Simulation summary

Task: estimate the r2SCAN result for the rubidium chromium hydride Rb3CrH6 (space group Fm-3m).
Answer: formation energy relative to the convex hull 0.0 meV atom⁻¹, cohesion energy 2.25 eV per atom and crystal density 3.04 g/cc

Q: What does r2SCAN give for the Hf-Ta-Rh compound Hf5TaRh4 (space group P4/mmm)?
A: The absorptive part of the interband relative permittivity at 3 eV is 10 and the absorptive part of the interband relative permittivity at 5 eV is 12.

Task: estimate the r2SCAN result for Zr5TiIn6 (space group Immm).
Answer: zirconium 4d density of states at the Fermi energy per eV per zirconium atom 0.88, titanium 3d density of states at the Fermi energy per eV per titanium atom 0.98, indium 5s density of states at the Fermi energy per eV per indium atom 0.024 and indium 5p density of states at the Fermi energy per eV per indium atom 0.17

Task: estimate the r2SCAN result for Y3Rh2PdSn3 (space group P-62m).
Answer: NN Pd–Sn separation 2.78 Å, NN Rh–Sn separation 2.82 Å and NN Y–Rh separation 2.99 Å

Task: estimate the r2SCAN result for the cesium rubidium silver fluoride CsRb2AgF4 (space group Cmcm).
Answer: electron effective mass 0.62 m_e

Q: What does HSE06 give for cubic AlF6K2Li?
A: The calculated band gap is 10.22 eV.

Task: estimate the r2SCAN result for the Y-Ag-Al compound YAg3Al2 (space group Cmcm).
Answer: 450 nm reflectance 53 %, 550 nm reflectance 56 %, 633 nm reflectance 57 % and 650 nm reflectance 58 %

Task: estimate the r²SCAN+rVV10 result for C10H20CdN10O10 (space group P-1).
Answer: calculated minimum vertical gap between the valence and conduction bands 3.62 eV